Computed values

pyridine adsorbed on α-cristobalite SiO2(101) with 2.4 OSiMe3 and 2.4 OH per nm², coverage 0.61 per nm², intact by r2SCAN+rVV10 (remark: one of several forms of this termination) -> shortest H···N hydrogen-bond distance (surface O-H donor) 1.64 Å
a-InGaZnO4 at a low density of 5.24 g/cm³, O atom (bonded to 3 In; 2.55 Å from the defect) at interstitial H (charge -1; as a hydroxyl; nearest metals Zn at 2.3 Å, Zn at 2.6 Å, In at 2.9 Å, In at 3.0 Å and In at 3.3 Å) by HSE06 on r2SCAN geometries (remark: such values missed their lab check; a learned potential made the glass; metals trap two of the electrons, and in HSE06 such forms are almost never as stable as charge +1; the sign means little, as η is near 1) -> electric quadrupole coupling constant C_Q of the O-17 nucleus 4.85 MHz